First-principles data

* GdLuO3 [Pnma], (021) slab: r2SCAN meta-GGA specific surface energy 1.5 J m⁻²
* VW4 [I4/mmm], (110) slab: r2SCAN meta-GGA specific surface energy 3.5 J m⁻²
* Ba2Gd2O5 [P4mm], (100) slab: r2SCAN+rVV10 specific surface energy 0.9 J m⁻²
* cubic double perovskite strontium aluminum niobate, (311) slab, another cut: r2SCAN meta-GGA (remark: may be polar) specific surface energy 2.4 J m⁻²